crystal; space group; system; theory; mean distance from Sn to its 6 nearest neighbours [Å]; mean distance from Zr to its 6 nearest neighbours [Å]
ZrSnPt2S2Se6; Pm; 2 + 2 superlattice; r²SCAN+D3(BJ); 2.639; 2.662